* Na2MnTi2Se6 [C2/m]: r2SCAN total magnetic moment per atom 0.45 μB/atom
* TaNi7Pt4 [P-1]: r2SCAN total magnetic moment per atom 0.38 μB/atom
* KMo(SO4)2 [P-3]: r2SCAN+U total magnetic moment per atom 0.25 μB/atom
* K2Co3Se4 [Fmmm]: r2SCAN total magnetic moment per atom 0.00 μB/atom
* Mn4GaSnC2 [P-6m2]: r2SCAN total magnetic moment per atom 0.00 μB/atom
* Gd2ZrO5 [Cmcm]: r2SCAN total magnetic moment per atom 0.00 μB/atom
* Rb2CoPu3O12 [R-3m]: r2SCAN total magnetic moment per atom 0.17 μB/atom
* Rb2HgF6 [Fm-3m]: r2SCAN total magnetic moment per atom 0.00 μB/atom
* Ba2MnInS5 [Cmc2_1]: r2SCAN+rVV10 total magnetic moment per atom 0.00 μB/atom
* CsKMoF6 [P-31c]: r2SCAN+U total magnetic moment per atom 0.22 μB/atom
* C12H20CuN12Na2O18 [P-1]: r2SCAN+rVV10 total magnetic moment per atom 0.02 μB/atom
* Rb2AuF4 [P4/mmm]: r2SCAN total magnetic moment per atom 0.00 μB/atom
* Y2MgCo2 [Cmmm]: r2SCAN total magnetic moment per atom 0.00 μB/atom
* RuBr2F6 [P-1]: r2SCAN+rVV10 total magnetic moment per atom 0.00 μB/atom
* HfMn3Pt12 [P4/mmm]: r2SCAN total magnetic moment per atom 0.87 μB/atom
* Cs2Cu2PaS4 [C2/m]: r2SCAN+rVV10 total magnetic moment per atom 0.00 μB/atom